DFT results

r²SCAN run on MgZn5CdS7 in Cm finished: hole eff. mass (directional harmonic avg.) = 0.526 mₑ
r²SCAN run on KRb3Br2Cl2F4 in Amm2 finished: enthalpy of formation = -2.02 eV/atom
PET-OMat-S (machine-learned potential) run on SrAu4P2 in R-3m finished: shear modulus (VRH average) = 14.36 GPa, Hill Young's modulus EH = 40.56 GPa, C11 = 115.2 GPa, C12 = 86.42 GPa, C13 = 52.20 GPa, C33 = 97.87 GPa
SOGGA run on SnNb3C2Ge2 in Pmm2 finished: density of states N(E) averaged over approximately EF ± 0.2 eV = 0.609 states/eV per atom